Simulation summary

| Compound | Symmetry | Functional | Debye temperature (elastic) [K] |
|---|---|---|---|
| CuCo3 | Pmmn | MACE-MPA-0 (machine-learned potential) | 423.9 |